Simulation summary

- gaseous TiCl2(OEt)⁻, triplet, anion of: dichloro(ethoxo)titanium: PBE0-D3(BJ)//ωB97X-D3(BJ) (remark: the singlet is spin-contaminated, so the true gap may differ much) electronic energy of the singlet relative to the triplet 0.25 eV
- MgO (Fm-3m), (110) cleavage, stepped cleavage surface, 4.20 Å × 5.93 Å surface cell: r2SCAN+rVV10 on r2SCAN geometries (remark: not checked against measurements) relaxed work of separation (both faces together, for the lowest structure found in r2SCAN) 4.12 J/m²
- gaseous MoCp2⁻, doublet, anion of: bis(cyclopentadienyl)molybdenum: ωB97X-D3(BJ) Mo-C distance (center to ligand) 2.249 Å, Cp-Mo-Cp angle 180 degrees
- reaction CH3N(CH)CH3* + O* → CH3N(C)CH3* + OH* on the W(110) surface: harmonic transition-state theory on optB88-vdW//rev-vdW-DF2 (remark: the same calculation in rev-vdW-DF2 missed its lab check on barriers) log10 of the forward rate constant in s⁻¹ (200 °C, per site at unit coverages) 1.1, log10 of the forward rate constant in s⁻¹ (300 °C, per site at unit coverages) 3.2, log10 of the forward rate constant in s⁻¹ (400 °C, per site at unit coverages) 4.7, log10 of the backward rate constant in s⁻¹ (300 °C, per site at unit coverages) 9.1
- gaseous IrOCl3⁺, doublet, cation of: trichlorooxoiridium: ωB97X-D3(BJ) zero-point energy 0.189 eV, lowest harmonic wavenumber 52 cm-1, highest harmonic wavenumber 1033 cm-1
- clean ruthenium (0001) surface, reaction Ru(dmpd)2 → C14H21Ru* + H* (by C-H scission; Ru(dmpd)2 = bis(2,4-dimethylpentadienyl)ruthenium), 1.01 nm² supercell: RPBE//r2SCAN+rVV10 (remark: r2SCAN+rVV10 missed its lab check on barriers; crowded by its periodic images; the adsorbed molecule has a nearly broken bond) activation barrier (from the adsorbed state) 0.08 eV
- diffusion of the Ni self-interstitial along the Σ3 (111)[1-10] symmetric tilt grain boundary in fluorite NiSi2: RPBE (remark: not checked against measurements; a path might leave an antisite behind) migration barrier in the easiest direction minus the bulk's -0.80 eV, migration barrier in the easiest direction minus the bulk's, plus the segregation energy -2.18 eV
- amorphous InGaZnO4 generated with a cooling rate of 3 K/ps, Zn atom (bonded to 4 O; 3.17 Å from the defect) at an O vacancy (charge +2; the missing O was bonded to 2 Ga and 1 Zn; nearest metals Ga at 1.9 Å, Ga at 2.0 Å, Zn at 2.7 Å, Zn at 2.8 Å and Zn at 3.2 Å): r²SCAN (remark: such values missed their lab check; a learned potential made the glass) quadrupole coupling C_Q of ⁶⁷Zn -18.1 MHz, field-gradient asymmetry η 0.71
- cubic BAs (F-43m), interstitial Cr, neutral, 1e20 defects/cm³: PBEsol (partly with r2SCAN force constants) + T-matrix and Boltzmann transport (remark: the same calculation in r2SCAN missed its lab check; from a small supercell, whose images affect the defect strongly) lattice thermal conductivity at 300 K (with only the defect's force-constant change, as if it had no mass) 122 W/(m K)
- RbAu5 (P6/mmm), r2SCAN-relaxed structure: r2SCAN + SOC + Boltzmann transport with a constant mean free path (remark: the same calculation in r2SCAN missed its lab check; a component's sign depends on the scattering that is assumed) ordinary weak-field Hall coefficient at 295 K (negative if electron-like) (field along a) -0.288 ×10⁻¹⁰ m³/C, ordinary weak-field Hall coefficient at 295 K (negative if electron-like) (field along c) -2.95 ×10⁻¹⁰ m³/C, ordinary weak-field Hall coefficient at 295 K (negative if electron-like) (averaged over directions) -1.18 ×10⁻¹⁰ m³/C
- SiF2 on clean CoSi2(111) with a Si-Co-Si trilayer termination, molecularly adsorbed at 0.91 per nm²: rev-vdW-DF2 (remark: not checked against measurements) adsorption energy (negative if bound) -2.21 eV
- gas-phase oxidative addition of CH3OH to RhCl(PF3)2 to form RhH(CH3O)Cl(PF3)2: transition-state theory with Eckart tunneling on ωB97M-V//ωB97X-D3(BJ) (remark: this method missed its lab check on rates; may be far slower at low pressure) log10 of the rate constant in cm³ molecule⁻¹ s⁻¹ (100 °C, high-pressure limit) -25.2, log10 of the rate constant in cm³ molecule⁻¹ s⁻¹ (200 °C, high-pressure limit) -23.0, log10 of the rate constant in cm³ molecule⁻¹ s⁻¹ (300 °C, high-pressure limit) -21.5, log10 of the rate constant in cm³ molecule⁻¹ s⁻¹ (400 °C, high-pressure limit) -20.4
- hydrogenated amorphous silicon nitride (SiN:H) with 20% H (modelled as Si44N62H26), reaction Si-H + NH3 → Si-NH2 + H2 of one molecule with one Si-H bond, at one 1.46 Å bond picked as typical, with the attacked Si bonded to 1 H and 3 N, and the leaving H to 1 Si: PBE0-D3(BJ) on r2SCAN+rVV10 geometries (remark: not checked against measurements; the glass is a bond-switching model) energy of the molecule beside the bond before it reacts (relative to the free gas and the empty glass) -0.79 eV
- Rh (Fm-3m), suspended (111)-oriented film, 0.66 nm in thickness,, 3-atomic-layer slab, ordered Cl adsorption on the top side at a coverage of 8 × 10¹⁴ atoms/cm²: RPBE on rescaled r2SCAN geometries (remark: this method missed its lab check on elements' work functions) work function (mean of the top and bottom faces) 4.99 eV
- β-Si3N4 (P6_3/m), O-on-N substitution neighboring a Mg-on-Si substitution, charge +1, spin 1, on the N site with 3 Si at a mean 1.74 Å, about C1 symmetry, nucleus: Si with 4 N at 1.71 to 1.74 Å, 1.74 Å from the atom with the most spin: HSE (remark: the isotropic part lacks core polarization) principal ²⁹Si hyperfine value (smallest in size) 13.8 MHz, principal ²⁹Si hyperfine value (middle in size) 14.3 MHz, principal ²⁹Si hyperfine value (largest in size) 14.5 MHz
- dissociation of adsorbed OSiO into adsorbed SiO and adsorbed O on the Ru/Si-terminated (110) surface of CsCl-type RuSi: optB88-vdW//rev-vdW-DF2 (remark: not checked against measurements; the surface itself rearranges; a pose that displaces a surface atom is lower) reaction energy (each species adsorbed separately) 1.05 eV